We ran r2SCAN on monoclinic barium peroxide (space group P2$_{1}$/c, monoclinic) and found that its calculated minimum direct band gap is 3.20 eV.

When monoclinic BiGdBa$_{2}$O$_{6}$ (space group C2/m, monoclinic) is calculated with r2SCAN, the main component V$_{zz}$ of the EFG tensor at Ba is -4.69 ×10²¹ V/m², the asymmetry parameter of the electric field gradient at Ba is 0.59, the absolute value of eQV_zz/h at the barium nucleus is 26.8 MHz, the highest-frequency Ba NQR line is 14.2 MHz, the main component V$_{zz}$ of the EFG tensor at Gd is -2.23 ×10²¹ V/m² and the asymmetry parameter of the electric field gradient at Gd is 0.84.

When hexagonal In$_{3}$ZnRh$_{2}$Mg$_{3}$ (space group P-62m, hexagonal) is calculated with r2SCAN, the main component V$_{zz}$ of the EFG tensor at Zn is 3.75 ×10²¹ V/m², the asymmetry parameter of the electric field gradient at Zn is 0.00, the absolute value of eQV_zz/h at the zinc nucleus is 11.1 MHz, the highest-frequency Zn NQR line is 3.32 MHz, the main component V$_{zz}$ of the EFG tensor at In is 14.5 ×10²¹ V/m² and the asymmetry parameter of the electric field gradient at In is 0.34.

We ran r2SCAN on Sr2ZrIr4Ge3 (space group P-4m2) and found that its ρ × λ (worst axis) is 45.1 ×10⁻¹⁶ Ω m².

When triclinic Mg$_{11}$Ba$_{6}$F$_{34}$ (space group P-1, triclinic) is calculated with r2SCAN, the G is 37.8 GPa, the Young's modulus is 95.5 GPa, the Poisson ratio (ν) is 0.26, the D$_{calc}$ is 4.30 g/cc, the bulk modulus of elasticity is 66.6 GPa and the universal elastic anisotropy index is 0.24.

When tetragonal TiZrSi (space group P4/nmm, tetragonal) is calculated with r2SCAN, the largest sphere-integrated spin magnetic moment is 0.65 μ_B.

We ran r²SCAN+rVV10 on tetragonal Bi$_{4}$SnLa$_{2}$ (space group I4/mmm, tetragonal) and found that its main component V$_{zz}$ of the EFG tensor at Bi is 82.6 ×10²¹ V/m², its asymmetry parameter of the electric field gradient at Bi is 0.67, its absolute value of eQV_zz/h at the bismuth nucleus is 843 MHz and its highest-frequency Bi NQR line is 135 MHz.

We ran HSE06 on trigonal PdAg$_{2}$Cs$_{3}$F$_{9}$ (space group P-3m1, trigonal) and found that its calculated minimum direct band gap is 0.62 eV, its calculated band gap including spin-orbit coupling is 0.61 eV and its calculated direct gap E$_{g}$,dir with spin-orbit coupling included is 0.61 eV.

We ran r²SCAN+U on cubic UNaCs$_{2}$Br$_{6}$ (space group Fm-3m, cubic) and found that its average Bader charge of Cs is 0.89 e, its average Bader charge of Na is 0.87 e, its average Bader charge of U is 2.00 e and its average Bader charge of Br is -0.78 e.

When orthorhombic Sn$_{6}$Mg$_{5}$Ca (space group Immm, orthorhombic) is calculated with r2SCAN, the hyperbolic bandwidth is 0.00 eV and the average interband ε₂ between 800 and 2500 nm is 27.

When Rb2NaMoCl6 (space group Fm-3m) is calculated with HSE06, the magnitude of the largest Mo magnetic moment within atomic spheres is 2.09 μ_B.

When Sc10Ge4N3 (space group I4/mmm) is calculated with r2SCAN, the number of electrons in occupied 3d states per Sc atom is 1.8, the mean energy of the filled scandium 3d states measured from the Fermi level is -2.70 eV, the number of electrons in occupied 4s states per Ge atom is 1.4, the mean energy of the filled germanium 4s states measured from the Fermi level is -9.09 eV, the number of electrons in occupied 4p states per Ge atom is 3.5 and the mean energy of the filled germanium 4p states measured from the Fermi level is -2.81 eV.

We ran r²SCAN+rVV10 on cubic AgTe$_{2}$ (space group Pa-3, cubic) and found that its L* value is 71, its redness (a*) is -7, its b* coordinate in CIELAB colour space is 8 and its C*$_{ab}$ is 11.

When rhombohedral Y$_{2}$PSe (space group R-3m, rhombohedral) is calculated with r2SCAN, the electronic density of states at the Fermi level N(E$_{F}$) is 0.33 per eV per atom.

When tetragonal Au$_{2}$Pt (space group I4/mmm, tetragonal) is calculated with r2SCAN, the real part of the dielectric function at 633 nm is -10 and the optical dielectric constant (imaginary part, 633 nm) is 18.

We ran r2SCAN on ScZrPdIn (space group P4mm) and found that its average volume per atom is 20.2 Å³/atom.

When rhombohedral NbHf$_{3}$Sc$_{4}$N$_{8}$ (space group R-3m, rhombohedral) is calculated with r2SCAN, the number of electrons in occupied 2p states per N atom is 4.2 and the mean energy of the filled nitrogen 2p states measured from the Fermi level is -5.01 eV.

We ran r2SCAN on tetragonal Al$_{3}$AuLa$_{4}$ (space group P4/mmm, tetragonal) and found that its number of electrons in occupied 5d states per La atom is 2.3, its mean energy of the filled lanthanum 5d states measured from the Fermi level is -1.91 eV, its number of electrons in occupied 4f states per La atom is 0.2, its mean energy of the filled lanthanum 4f states measured from the Fermi level is -1.21 eV, its number of electrons in occupied 5d states per Au atom is 9.6 and its mean energy of the filled gold 5d states measured from the Fermi level is -4.74 eV.

We ran r2SCAN on hexagonal Sn$_{3}$Zn$_{2}$O$_{8}$ (space group P6$_{3}$mc, hexagonal) and found that its m$_{e}$* is 0.25 m0.

We ran r2SCAN on cubic Cu$_{3}$Li$_{4}$RbF$_{12}$ (space group Im-3, cubic) and found that its copper site moment is 0.52 μ_B and its fluorine site moment is 0.04 μ_B.

When orthorhombic InPt$_{3}$Nb$_{12}$ (space group Pmmm, orthorhombic) is calculated with r2SCAN, the absorption cross section per unit volume of a small sphere in water from 400 to 700 nm is 10 μm²/μm³ and the absorption cross section per unit volume of a small sphere in water from 700 to 1350 nm is 2.9 μm²/μm³.

We ran r2SCAN on orthorhombic BiNbTi$_{6}$ (space group Amm2, orthorhombic) and found that its unsigned on-site spin magnetic moment (Nb, w/ SOC) is 0.22 μ_B.

We ran HSE06 on rhombohedral Nb$_{3}$AsP$_{6}$O$_{24}$ (space group R3, rhombohedral) and found that its calculated minimum direct band gap is 3.17 eV and its calculated band gap including spin-orbit coupling is 3.16 eV.

When rhombohedral Zn$_{2}$LaCsBr$_{8}$ (space group R-3, rhombohedral) is calculated with r²SCAN+rVV10 shifted to the HSE06 gap, the ordinary index n$_{o}$ at 589 nm (E ⊥ c) is 1.88 and the refractive index at 589 nm for light polarized along c is 1.90.

When C12H10CrO6 (space group P21) is calculated with r²SCAN+rVV10, the electron effective mass for density of states calculations is 13 m0, the conduction band effective density of states N$_{c}$ at 300 K is 1.2e+21 per cm³, the energy separation between the two lowest conduction bands is 0.00 eV, the hole effective mass m$_{h}$* is 30 m0, the effective hole mass for density of states calculations is 20 m0 and the effective valence band density of states (300 K) is 2.3e+21 per cm³.

When Tl2Ag2PtO6 (space group C2/m) is calculated with r2SCAN, the energy separation between the two highest valence bands is 0.08 eV.

When monoclinic TaCr$_{2}$Se$_{6}$ (space group C2/m, monoclinic) is calculated with r²SCAN+rVV10, the C46 is 14.8 GPa.

When tetragonal CuYBN (space group P4/nmm, tetragonal) is calculated with r2SCAN, the interband ε$_{2}$ at 3 eV is 3.5 and the interband ε$_{2}$ at 5 eV is 6.5.

When AgCuIn2Te2Se2 (space group C2) is calculated with r²SCAN+rVV10, the G is 16.9 GPa, the Young's modulus is 45.9 GPa, the Poisson ratio (ν) is 0.36, the D$_{calc}$ is 5.91 g/cc, the bulk modulus of elasticity is 53.1 GPa and the universal elastic anisotropy index is 0.93.

We ran r2SCAN on monoclinic ZnCuF$_{5}$ (space group C2/c, monoclinic) and found that its C44 is 12.6 GPa, its C55 is 58.3 GPa, its C66 is 16.5 GPa, its C15 is -42.2 GPa, its C25 is 12.6 GPa and its C35 is 16.2 GPa.

When Ir2SnGe (space group Pmmn) is calculated with r2SCAN, the average volume per atom is 17.5 Å³/atom.

We ran r2SCAN on monoclinic Ga$_{2}$RuZr (space group P2$_{1}$/m, monoclinic) and found that its electronic density of states at the Fermi level N(E$_{F}$) is 0.55 per eV per atom.